Simulation summary

| formula | space group | functional | result | experimental value |
|---|---|---|---|---|
| LuCoC2 | Amm2 | PBEsol | electronic density of states near the Fermi level (within about 0.2 eV) 0.403 states/eV per atom; Fermi velocity averaged over the Fermi surface 2.528 10⁵ m/s | - |
| NiFe | R-3m | PBEsol | lattice constant a 2.480 Å; c lattice constant 12.24 Å; density 8.753 g/cm³; mean nearest-neighbour distance 2.480 Å | NiFe (tetrataenite, P4/mmm): density = 8.28 g/cm³ |